Within r²SCAN+rVV10, BaUTe4 (C2/m) is found to have an average Bader charge of Ba of 1.39 e, an average Bader charge of U of 1.75 e and an average Bader charge of Te of -0.79 e. Sc3ZrBi2 (P-4m2) was studied in DFT-r2SCAN, where its average Bader charge of Sc equals 1.28 e, its average Bader charge of Zr equals 0.00 e and its average Bader charge of Bi equals -1.92 e. Within DFT-r2SCAN, RbGaH3 (Imm2) is found to have an average Bader charge of Rb of 0.84 e, an average Bader charge of Ga of 0.69 e and an average Bader charge of H of -0.51 e. Within r²SCAN+rVV10, C8H8N2O4S2 (P-1) is found to have an average Bader charge of C of 0.09 e, an average Bader charge of H of 0.17 e, an average Bader charge of O of -1.36 e, an average Bader charge of N of -1.46 e and an average Bader charge of S of 3.15 e.